First-principles data

CsSc3Te5 (C2/m) by r²SCAN+rVV10 → average volume per atom 32.8 Å³ per atom
O9 Si3 Te1 (#176) by HSE06 → theoretical E_g 5.23 eV
LaPSe4 (P21/m) by HSE06+D3 → theoretical direct gap E_g^dir 1.91 eV, theoretical E_g (with SOC) 1.84 eV, mass density 5.02 g/cm3, energy relative to competing phases 40 meV atom⁻¹
Ge1 Os5 Ti4(10-17) surface (#166) by r2SCAN → E_surf 3.05 J m⁻²
Al1 Fe2 O12 V3 (#63) by r²SCAN+U → maximum magnetic moment on an individual atom 3.99 μB, μ_0M_s 0.00 T, lowest energy among non-FM spin configurations, referenced to FM -17 meV per magnetic atom
B2 C17 N5 (#8) by r²SCAN+rVV10 → average volume per atom 8.7 Å³ per atom
RbScTe2 (P-3m1) by r²SCAN+rVV10 → G 20 GPa, Young's modulus of elasticity 51 GPa
Al2 O9 V4(01-12) surface (#165) by r2SCAN → r2SCAN E_ads(H2, molecular) -0.30 eV
Be17 W2 (#166) by r²SCAN+rVV10 → net magnetization 0.00 μ_B/atom
Y2(CN2)3 (C2/m), (010) surface by r2SCAN → E_surf 0.64 J m⁻²
Ta3O7I (Cmcm) by r2SCAN → net magnetization 0.00 μ_B/atom
ReAl6 (Cmcm) by r2SCAN → net magnetization 0.00 μ_B/atom
Ba1 La3 Sb1 Te3 (#123) by r2SCAN → G 26 GPa, Young's modulus of elasticity 66 GPa
celestine (strontium sulphate) (#62) by r²SCAN, without spin-orbit coupling, at 300 K → conduction-band density of states effective mass 0.49 m0, hole DOS mass 7.50 m0
Cd2 Pd5 Th1 (#123) by r2SCAN → bulk modulus B 138 GPa
Ag2 Ru1 Ti1 V4 (#129) by PBEsol → net magnetization 0.00 μ_B/atom
Sb2SiSe4 (P42/m) by r²SCAN+rVV10 → E_f -0.28 eV per atom
Co2 V1 Zn1 (#225) by r2SCAN → mass density 8.34 g/cm3, energy relative to competing phases -49 meV atom⁻¹, energy of cohesion 4.05 eV per atom, density of states at the Fermi energy 0.35 per eV per atom
cupric nitrate (#36) by r²SCAN+U+rVV10 → bulk modulus B 23 GPa
CuBe2AlTe4 (Pmn21), interstitial H by the study of a defect (r²SCAN+rVV10, against HSE06's band edges) → defect formation energy for a midgap Fermi level, minimized over the allowed atomic chemical potentials 1.35 eV
LiBeSnPN4 (Pc) by HSE06 → theoretical E_g 4.16 eV
tricalcium disilicate (#46) by r²SCAN+U, scaled to measurement → photoluminescence (PL) emission energy of divalent manganese from r2SCAN with a Hubbard U correction 2.12 eV
Ag1 Al1 Be2 Te4 (#31) by r²SCAN+rVV10 → G 27 GPa, Young's modulus of elasticity 69 GPa
Li2AgGaSiS5 (P21) by HSE06 → average volume per atom 20.3 Å³ per atom
CsRh4Ga2Ge2 (I4/mmm) by r²SCAN+rVV10 → net magnetization 0.00 μ_B/atom
Bi1 Ge1 Te3 (#162) by r²SCAN+rVV10 → net magnetization 0.00 μ_B/atom
As1 La1 Li6 Sb2 (#160) by HSE06 → theoretical direct gap E_g^dir 1.39 eV, theoretical E_g (with SOC) 0.49 eV
Dy8 Ge6 Na2 O26 (#147) by r2SCAN → mass density 6.84 g/cm3, energy relative to competing phases 67 meV atom⁻¹
Cu3 O1 (#162) by SCAN → net magnetization 0.00 μ_B/atom
LN-type zinc tin trioxide by HSE06 → E_f -1.59 eV per atom
Ca1 Sb2 U1(10-17) surface (#166) by r2SCAN → E_surf 0.71 J m⁻²
gadolinium zirconate pyrochlore by r2SCAN → maximum magnetic moment on an individual atom 6.86 μB, μ_0M_s 0.00 T, lowest energy among non-FM spin configurations, referenced to FM -2 meV per magnetic atom